DFT results

Formula, Case, Method, Remark, Initial-state chemical shift of the Ga 1s binding energy from its mean in the defect-free film [eV], "Initial-state contribution to the Ga 1s binding energy shift, referenced to the same atom with no defect present [eV]"
amorphous-phase InGaZnO4, "Ga atom (bonded to 4 O; to 5 O without the defect; 3.98 Å from the defect) at an O vacancy holding two H (charge 0; as two H on metals; the missing O was bonded to 3 In and 1 Zn; nearest metals In at 1.8 Å, Zn at 2.0 Å, In at 2.2 Å, In at 2.6 Å and Ga at 3.5 Å)", r²SCAN, not checked against measurements; a learned potential made the glass; includes a lasting rearrangement of the glass; with the core hole its sign may differ, -0.16, 0.09